1. amorphous InGaZnO4 cooled from the melt at 3 K/ps, Zn atom (bonded to 3 O; to 4 O without the defect; 1.64 Å from the defect) at an O vacancy (charge 0; the missing O was bonded to 2 In and 1 Zn; nearest metals Zn at 1.6 Å, In at 1.9 Å, In at 1.9 Å, Ga at 3.3 Å and Zn at 3.6 Å): HSE06 on r²SCAN geometries (remark: such values missed their lab check; a learned potential made the glass) C_Q (e²qQ/h) of ⁶⁷Zn 18.0 MHz